Calculated properties

Compound  Space group  Case  Theory  Remark  E_f [eV/atom]
MnCoP  Pnma  -  PBE  -  -0.6
Bi3 Ni4 Sb1  #164  P-3m1 order with 50% unlike pairs  PBE  doubtful: it includes the strain energy of another functional's geometry  -0.1
Cs2 I6 Pb1 Sn1  #123  -  PBEsol  -  -1.2
Ba2 Mn1 O6 V1  #25  -  r2SCAN  doubtful: it includes the strain energy of another functional's geometry  -2.8
Al1 Nb6 Sb1  #200  -  PBEsol  -  -0.2
Al3 Ga1 In2 Sb6  #8  -  PET-MAD-S 1.6 (machine-learned potential)  -  -0.2
B5 In3 N8  #25  -  PET-OMat-S (machine-learned potential)  doubtful: it includes the strain energy of another functional's geometry  -0.2
LiZn7  P-6m2  -  MACE-MPA-0 (machine-learned potential)  -  0.0
B4 C3  #166  -  PET-MAD-S 1.6 (machine-learned potential)  -  0.2
Au3 Gd3 Sb4  #220  -  PBE+U  -  -0.8
MnRhNiSi  F-43m  -  RPBE  -  -0.5
NaAgSe  P4/nmm  -  PET-MAD-S 1.6+D3(BJ) (machine-learned potential)  -  -0.7